Calculated properties

At the LAK on r²SCAN geometries level, an O atom (bonded to 1 In, 1 Ga and 1 Zn; 3.99 Å from the defect) at interstitial H (charge +1; as a hydroxyl; nearest metals Zn at 2.4 Å, In at 2.5 Å, Zn at 2.5 Å, Ga at 2.6 Å and Zn at 2.7 Å) in amorphous indium gallium zinc oxide with an atomic ratio of In:Ga:Zn = 3:2:1 (remark: such values missed their lab check; a learned potential made the glass) shows a quadrupole coupling C_Q of ¹⁷O of 4.96 MHz. At the rev-vdW-DF2 level, NbF₅ on Si-terminated NbSi₂(10-12) with 13.7 preadsorbed Si atoms per nm² (1.53 nm² cell) (remark: a ligand has nearly left the adsorbed molecule; the layer has a lower arrangement that the search missed) shows a net Bader charge on the adsorbate of -0.66 e, a work function change on adsorption of 0.27 eV and a highest harmonic wavenumber of the adsorbate of 694 cm-1. At the rev-vdW-DF2//r²SCAN+rVV10 level, the reaction N-H* + Sn(NMe2)4 → N-Sn(NMe2)3* + HNMe2 (first ligand exchange) on Si(100)-2×1 saturated with coadsorbed NH₂ and H (one pair per dimer, all NH₂ on one side of the row) (1.18 nm² cell) (remark: r2SCAN+rVV10 missed its lab check on barriers) shows an activation barrier (from the adsorbed state) of 0.46 eV, a transition-state energy (relative to the separated reactants) of -0.37 eV, a reverse barrier (from the adsorbed products) of 0.40 eV and an overall barrier (largest rise from any state to a later one, desorption included) of 0.46 eV. According to rev-vdW-DF2, Ti(cyclo[CCHCHCHCH])/Ti₅Si₃(0001) (mixed Si/Ti termination) (remark: the program warned about an electronic state) has a work function change on adsorption (one adsorbate per 1.44 nm²) of -0.49 eV and a highest harmonic wavenumber of the adsorbate of 3136 cm-1. According to r2SCAN meta-GGA, an O atom (bonded to 2 Ga and 1 Zn; 3.66 Å from the defect) at an O vacancy (charge 0; the missing O was bonded to 2 Ga and 1 Zn; nearest metals Zn at 1.3 Å, Ga at 1.6 Å, Ga at 2.8 Å, Ga at 3.2 Å and Ga at 3.5 Å) in amorphous oxide of Ga and Zn in the atomic ratio 2:1 (remark: such values missed their lab check; a learned potential made the glass; includes a lasting rearrangement of the glass) has a quadrupole coupling C_Q of ¹⁷O of 5.47 MHz and a field-gradient asymmetry η of 0.53. According to HSE06 hybrid DFT, an Au_Si center in 4H-carborundum (P6₃mc, #186) (4H polytype, charge -2, spin 1/2, on the hexagonal site of Si, about Cs symmetry, nucleus: Si with 4 C at 1.82 to 1.90 Å, 3.1 Å from the atom with the most spin, mean of 4 alike) (remark: the isotropic part lacks core polarization) has an isotropic ²⁹Si hyperfine coupling a of 12.1 MHz and an axial ²⁹Si hyperfine coupling b (A∥ = a + 2b) of -0.28 MHz. At the CCSD(T)//ωB97X-D3(BJ) level, the gas-phase dissociative ionization e⁻ + 1,2,4,5-C6H2F4 → C6HF4 (SMILES Fc1[c]c(F)c(F)cc1F) + H⁺ + 2 e⁻ (parent molecule: 1,2,4,5-tetrafluorobenzene) shows a thermochemical threshold energy at 0 K of 18.65 eV. At the HSE06 ΔSCF level, a Si atom (bonded to 3 O at 1.61 to 1.65 Å and 1 C at 1.82 Å; 1.3 Å from the defect's centre; 0.4 Å into the amorphous SiO2 from the interface) at a Si vacancy (charge -2; 0.7 Å into the 4H-SiC from the interface) in a stack of SiO₂/4H-SiC(11-20) (remark: atoms' shifts narrowly missed their lab check; one small model of the interface; atoms move off their sites; not converged with the cell's size; the frozen core made Si's shifts 12% too large in test molecules; includes this model's interface dipole) shows a core-level Si 2p binding-energy shift (relative to the mean line inside the 4H-SiC without the defect) of 0.41 eV.